GaAl2Sb3 (I-4m2) | DFT-PBEsol | G_Hill: 29.54 GPa | VRH Young's modulus: 74.75 GPa | c11: 97.88 GPa | c12: 22.13 GPa | c13: 39.43 GPa
B2 C2 Mn1 Ru3 (P6̄m2) | SevenNet-l3i5 (machine-learned potential) | G_Hill: 26.53 GPa | VRH Young's modulus: 77.01 GPa | c11: 284.8 GPa | c12: 252.2 GPa | c13: 244.0 GPa | c33: 334.7 GPa
As3 Ga5 In1 Sb3 (Cm) | SevenNet-0 (machine-learned potential) | G_Hill: 18.20 GPa | VRH Young's modulus: 48.04 GPa | Poisson's ratio (Voigt–Reuss–Hill average): 0.320 | Vickers hardness predicted by an empirical model: 2.748 GPa | polycrystalline longitudinal sound velocity: 3.615 km/s | vt (polycrystal): 1.860 km/s
Ga1 Li2 P1 Te1 (P4/mmm) | PET-OMat-S (machine-learned potential) | G_Hill: 16.47 GPa | VRH Young's modulus: 43.46 GPa | c11: 75.55 GPa | c12: 66.51 GPa | c13: 10.34 GPa | c33: 58.98 GPa